Simulation summary

## Al1 Mo3 (Pm3̄n, #223), lanthanum impurity atoms dissolved, rich limits set by the pure elements or spontaneous vacancies, ignoring other compounds
DFT-r2SCAN results
remark: this method missed its lab check
Q (V_Mo mechanism, equilibrium, Mo-rich, from the most stable site): 5.68 eV
equilibrium activation energy Q for diffusion via Mo vacancies in the Al-rich limit, measured from its lowest-energy site: 5.34 eV

## Mo3Si (Pm-3n), dissolved Sb, rich limits set by the pure elements or spontaneous vacancies, ignoring other compounds
optB86b-vdW on r²SCAN geometries results
remark: the same calculation in r2SCAN missed its lab check; this route is in doubt
Q (V_Mo mechanism, equilibrium, Mo-rich, from the most stable site): 6.30 eV
equilibrium activation energy Q for diffusion via Mo vacancies in the Si-rich limit, measured from its lowest-energy site: 4.27 eV